First-principles data

When KNiPd4As3 (Cmcm) is calculated with r²SCAN, the energy of formation is -0.45 eV/atom.
When CoGe2Y (No. 63) is calculated with r²SCAN, the volume is 17.5 Å³/atom.